First-principles data

A neutral copper monovacancy in TiCu2Ge (space group P4/mmm) (cell size N_atoms = 32) was studied in r²SCAN, where its density of states within about 0.4 eV of the Fermi energy equals 0.553 states/eV per atom.

Neutral carbon at an interstitial site in Nb3W5 (space group Im-3m) (W-rich limit, 32-atom supercell) was studied in optB88-vdW (remark: doubtful: it includes the strain energy of another functional's geometry), where its defect formation energy equals 0.62 eV.

Bi substituting for Se (site 1 of 3) in Hf2Ti2S5Se3 (space group Pm) (1 in 6) was studied in HSE06+D3(BJ), where its substitution energy equals 2.63 eV.

Zn2VO4(100) (space group C2/m) (film thickness 10.2 Å) was studied in GGA-PBEsol, where its average nearest-neighbor distance equals 1.874 Å, its slab thickness between the outermost nuclei equals 8.110 Å and its smallest interatomic separation equals 1.848 Å.

A copper substitutional on rhodium (14-fold site) in Ti2FeRh5B2 (space group P4/mbm) (1-in-20 replacement) was studied in PET-OMat-S (machine-learned potential), where its substitution energy equals 1.20 eV.

Within M08-SO, a tin substitutional on sulfur in Ga2S2Te (space group I41md) (1-in-16 replacement) is found to have a calculated largest spacing between adjacent energy levels near the Fermi level of 3.918 eV and a calculated energy of the lowest unoccupied state relative to the highest occupied state of 3.918 eV.

Hf8Co4SnSb3 (space group Cm) was studied in HSEsol (remark: doubtful: it includes the strain energy of another functional's geometry), where its enthalpy of mixing ΔH_mix from the P21/m end members Hf2CoSn and Hf2CoSb equals 0.531 meV/atom.

Within r²SCAN+SOC, a phosphorus substitutional on tellurium (site 1 of 2) in Zr3SSe3Te2 (space group P3m1) (1-in-8 replacement) (remark: doubtful: it includes the strain energy of another functional's geometry) is found to have a substitution energy of 1.01 eV.

YCo2Si2(100) (space group I4/mmm) (film thickness 5.7 Å) was studied in MS-B86bl (remark: doubtful: it includes the strain energy of another functional's geometry), where its surface energy equals 2.32 J m-2.

RuPd2Ni3GeSi2 (space group Amm2) was studied in r²SCAN, where its volume equals 12.6 Å³/atom.

Within r²SCAN+rVV10, a neutral copper monovacancy in Ru2NiCu (space group P2/m) (cell size N_atoms = 32) is found to have a density of states within about 0.4 eV of the Fermi energy of 1.229 states/eV per atom.

Within HSE, InAl2PSb2(11-20) (space group P3m1) (film thickness 8.5 Å) is found to have an average nearest-neighbor distance of 2.548 Å, a slab thickness between the outermost nuclei of 7.671 Å and a smallest interatomic separation of 2.362 Å.

Within GGA-PBEsol, a sodium substitutional on strontium in SrHg3 (space group P63/mmc) (1-in-6 replacement) is found to have a substitution energy of 1.00 eV.

La3YSc2O6 (space group C2/m) was studied in MACE-MPA-0 (machine-learned potential), where its compression modulus equals 95 GPa.

Ca9TeSe2C9 (space group P-62m) was studied in MGGAC, where its onset energy of strong light absorption (abs. coeff. 10/μm) equals 2.489 eV, its power reflection coefficient at 589 nm equals 20.25 %, its real refractive index (589 nm) equals 2.636, its k (589 nm) equals 0.002, its real refractive index (193 nm) equals 2.273 and its k (193 nm) equals 1.217.

Within r²SCAN+SOC, Pd2BiO4 (space group P-1) is found to have a density of states within about 0.4 eV of the Fermi energy of 0.216 states/eV per atom.